Simulation summary

tetragonal Pt2Si3 in P-4m2; r2SCAN; B0 133 GPa
Ga4As2O9 in P2/m; HSE06; calculated smallest valence-to-conduction band separation at the same k-point 4.29 eV; calculated band gap including spin-orbit coupling 4.28 eV